At the LAK on r2SCAN geometries level, an O atom (bonded to 1 In and 3 Zn; 3.87 Å from the defect) at an O vacancy with one H 2.4 Å away (charge -1; as H on metal; the missing O was bonded to 1 In and 3 Zn; the metals nearest to the vacant site are In at 1.7 Å, Zn at 1.8 Å, Zn at 2.0 Å, Zn at 2.3 Å and In at 3.3 Å) in amorphous In-Zn oxide (In:Zn = 1:3) (remark: such values missed their lab check; a learned potential made the glass; it may ionize in a larger cell; metals trap two of the electrons, and in HSE06 such forms are almost never as stable as charge +1; the sign means little, as η is near 1) shows a C_Q (e²qQ/h) of ¹⁷O of 1.87 MHz.

At the PBEsol on r2SCAN geometries level, interstitial Mg in amorphous Nb2O5 (charge state q = +2, arithmetic mean over cells) (remark: not checked against measurements; a learned potential made the glass) shows an energy barrier to migrate 10 Å from the most stable site of 1.44 eV.

At the DFT-HSE06 level, the complex formed by N replacing O and Y replacing Hf (NO–YHf) in ferroelectric orthorhombic HfO2 (most favourable atomic arrangement for each defect charge) (remark: not checked against measurements) shows an Ω_rel for q = +2 with E_F at the valence-band maximum of 12.0 Å^3, a relaxation volume in charge state +2 with the Fermi level at the conduction band minimum of 14.8 Å^3, a strain derivative of the defect formation energy, dE_f/dε, for biaxial tension in the (001) plane, q = +2, E_F at the VBM of -261 meV/% and a strain derivative of the defect formation energy under uniaxial tension along [100], charge state +2, Fermi level at the VBM of -55 meV/%.

According to HSE06 on r2SCAN+rVV10 geometries, zb-ZnO:Na,Y with Na on 16.7% and Y on 16.7% of cation sites (fully relaxed, single Zn32Na8Y8O48 SQS) (remark: not checked against measurements) has a highest occupied level relative to that of the wurtzite phase, aligned at the anions of -0.31 eV and a ΔCBM vs. wurtzite, anion alignment of -0.04 eV.

According to rev-vdW-DF2, the band of the N-C stretch of CH2 bonded to C and N (mixed with the C-C stretch of CH3 bonded to C; rock of CH3 bonded to C; the lower in wavenumber of 2 such; one mode per cell) at the reacting site after the step N-H* + Hf(NEtMe)4 → N-Hf(NEtMe)3* + HNEtMe on (0001) face of beta-Si3N4 carrying 6.0 NH2 sites and 6.0 NH sites per nm² (cell area 1.5 nm²) (remark: such values missed their lab check in r2SCAN+rVV10; the product may have lower forms) has a wave number (harmonic) of 864 cm^-1.

At the DFT-HSE06 level, Co on Y's site in cubic Y2O3 (Ia-3) (charge +2, spin 3, on the Y site with 6 O at a mean 2.28 Å, about C1 symmetry, nucleus: O with 1 Co at 1.85 Å and 3 Y at 2.41 to 2.48 Å, 1.85 Å from the atom with the most spin) (remark: a lower, rearranged state exists) shows a ¹⁷O isotropic hyperfine coupling constant of -13.3 MHz, a ¹⁷O dipolar hyperfine coupling T (A∥ = a_iso + 2T) of -3.14 MHz, an eQV_zz/h at the ¹⁷O nucleus of -3.14 MHz, a quadrupole asymmetry parameter of 0.17, a N↑ − N↓ in the atom's Voronoi cell of 0.388 electrons and an integrated s spin density inside the atomic PAW sphere of 0.012 electrons.

At the HISS level, N_O with added H near the a-HfO2/a-InGa3Zn2O8 interface (at a depth of 0.6 Å in amorphous InGa3Zn2O8 from interface 1) (remark: one site in one model; includes a wider rearrangement of the stack; an unsure charge correction; the passivant doesn't stay bonded at the defect; not checked against measurements) shows a binding energy of H relative to a free H atom (positive if bound), charge state +5 before and after binding of 3.67 eV, a binding energy of H relative to a free H atom (positive if bound), Fermi level at the VBM of amorphous InGa3Zn2O8 of 6.09 eV and a hydrogen binding energy (positive when bound, relative to the free atom) for a midgap Fermi level in amorphous InGa3Zn2O8 of 4.19 eV.

At the ωB97M-V/SMD//B3LYP-D4 with no outer waters level, the aqueous conversion of [Mn(C3H4N2)2(H2O)5]²⁺ (pentagonal bipyramidal, sextet, ligand bound by 2 ring N, protonated at ring N ×2) to [Mn(C3H4N2)2(H2O)3]²⁺ (trigonal bipyramidal, sextet, ligand bound by 2 ring N, protonated at ring N ×2) (balanced by liquid water; ligand, in any protonation state: pyrazole) (remark: not checked against measurements) shows a ΔG°(25 °C) of -4.9 kJ mol⁻¹.

At the TASK level, an As vacancy near the HfO2/Ga-terminated GaAs(001) interface (d = 1.8 Å from interface 1 on the GaAs side, upper GaAs (001) face with cation termination contacting HfO2, 4×Ga coordination) (remark: one site in one model; one charge is only metastable; the defect moves or rebonds away from this site; not converged with the cell's size; the same calculation in HSE06 missed its lab check) shows a -3/-4 trap level above the GaAs valence band edge of 2.63 eV.

According to DFT-PBEsol, the band of the symmetric C-H stretch of CH3 bonded to N (6 modes per cell) at the reacting site after the step O-H* + HfCp(NMe2)3 → O-Hf(NMe2)3* + CpH on α-cristobalite SiO2(101) with a single-silanol density of 4.9 nm⁻² (cell area 1.6 nm²) (remark: not checked against measurements; the product may have lower forms) has a per-cell infrared absorption intensity for light polarized normal to the surface of 120 km/mol.

At the DFT-r2SCAN level, Na replacing Pb (NaPb) in PbZrO3 (Pbam) (Wyckoff position 4h, coordinated by 8 O at 2.73 Å on average) shows a Bader charge on Na for defect charge state q = -1 of 0.90 e.

According to DFT-r2SCAN, NiAl (Pm-3m) (relaxed [100] tensile loading at a fixed hydrostatic pressure of −2 GPa, stress and strain measured from equilibrium at that pressure) has a strain perpendicular to both the pulling direction and [010] at 30% axial extension of -9.5 %, a strain perpendicular to both the pulling direction and [010] at 32.5% axial extension of -9.8 %, a strain perpendicular to both the pulling direction and [010] at 35% axial extension of -10.1 % and a strain perpendicular to both the pulling direction and [010] at 37.5% axial extension of -10.3 %.